Computed values

formula  symmetry  system  functional  remark  magnetic moment [μB per atom]
tetragonal KCoO<sub>2</sub>  P4/nmm, #129  +1% isotropic strain within the (001) plane  r2SCAN+rVV10  not the ground state  1.0
trigonal MnPd<sub>2</sub>O<sub>6</sub>  P-31m, #162  -  r2SCAN+rVV10+SOC  -  0.3
HfVSi2O7  C2  at 3 GPa  WC  -  0.3
tetragonal MgTi<sub>2</sub>Cu<sub>3</sub>  P4/mmm, #123  cell parameters taken from MgTi<sub>2</sub>Pd<sub>3</sub>  SOGGA  -  0.2